We ran DFT (PBE) on CdS2Zn [#160] and found that its lowest optical phonon at the zone centre (negative if imaginary) is 55.62 cm⁻¹.
When FHfInN2 [#187] is calculated with PET-MAD-S 1.6 (machine-learned potential), the lowest optical phonon at the zone centre (negative if imaginary) is -108.4 cm⁻¹.
When GeO4Sn [#65] (+1.6% uniaxial strain along [100], other dimensions held) is calculated with DFT (PBE), the lowest optical phonon at the zone centre (negative if imaginary) is 128.5 cm⁻¹.
We ran PET-OMat-S (machine-learned potential) on CoLu2O6Ti [#225] and found that its lowest optical phonon at the zone centre (negative if imaginary) is -352.2 cm⁻¹.
When NiRu [#123] (on the lattice of RuIr) is calculated with r2SCAN meta-GGA (remark: doubtful), the lowest optical phonon at the zone centre (negative if imaginary) is 129.1 cm⁻¹.
We ran MACE-MPA-0 (machine-learned potential) on rutile F2Ni [#136] (-0.8% biaxial strain in the (001) plane) and found that its lowest optical phonon at the zone centre (negative if imaginary) is -33.09 cm⁻¹.
We ran BLYP+D3(BJ) on Ag3PS4 [#121] and found that its lowest optical phonon at the zone centre (negative if imaginary) is -35.17 cm⁻¹.
When RuNiGe2 [P4/mmm] is calculated with SevenNet-0 (machine-learned potential), the lowest optical phonon at the zone centre (negative if imaginary) is -59.56 cm⁻¹.
We ran SevenNet-0 (machine-learned potential) on Ag2F6Sn [#162] and found that its lowest optical phonon at the zone centre (negative if imaginary) is 26.10 cm⁻¹.
We ran DFT (PBE) on elpasolite AgCl6Cs2In (at 0.5 GPa) and found that its lowest optical phonon at the zone centre (negative if imaginary) is 32.79 cm⁻¹ and its birefringence (extraordinary less ordinary index) is 0.000.
When BaC2 [I4/mmm] (on the lattice of SrC2) is calculated with CHGNet 0.3.0 (machine-learned potential), the lowest optical phonon at the zone centre (negative if imaginary) is 201.4 cm⁻¹.
When MgO2Zn [#156] (-2.25% biaxial strain in the (0001) plane) is calculated with DFT (PBEsol), the lowest optical phonon at the zone centre (negative if imaginary) is 119.4 cm⁻¹, the mean electronic relative permittivity is 3.765 and the long-wavelength refractive index (mean over directions) is 1.940.